{"compound": "tetragonal HfSiO4", "space_group": "I4_1/amd", "system": "interstitial Ar atom (Ar_{i})", "method": "HSE", "minimum Ar–O interatomic distance in charge state 0 [angstrom]": 2.29, "minimum Ar–O interatomic distance in charge state -2 [angstrom]": 2.34}